Compound & Symmetry & Case & Method & Remark & Highest Γ-point phonon frequency [1/cm] \\
\hline
Sc2B & P-3m1 & - & rVV10 & without LO-TO splitting & 505 \\
Co2 Ga1 Y3 & P4/mmm, no. 123 & (001)-plane biaxial strain: -0.75% & SevenNet-l3i5 (machine-learned potential) & without LO-TO splitting & 190 \\